Computed values

crystal  system  theory  newly formed Ti–N bond distance in the final state [Å]
β-Si3N4(0001) functionalized with 6.0 NH2 and 6.0 NH per square nanometer  reaction Ga-N-H* + Ti(NMe2)4 → Ga-N-Ti(NMe2)3* + HNMe2 (next cycle's ligand exchange; following N-H* + GaMe3 → N-GaMe2* + CH4 and then N-GaMe2* + NH3 → N-GaMe(NH2)* + CH4 and then N-GaMe(NH2)* + NH3 → N-Ga(NH2)2* + CH4; the grafted Ga is bonded to one N and one NH2 of the surface), 1.50 nm² cell  r2SCAN+rVV10  2.47